ordered Ta0.5Nb0.5Mo (space group P4/mmm) by PBEsol -> ⟨ρλ⟩ (orientational average) 6.594 10⁻¹⁶ Ω m², ρλ perpendicular to the c-axis 6.552 10⁻¹⁶ Ω m², ρ0 × λ (∥ c) 6.678 10⁻¹⁶ Ω m², ν (Hill average) 0.336, polycrystalline longitudinal sound velocity 5.496 km/s, transverse elastic wave velocity in the polycrystal 2.734 km/s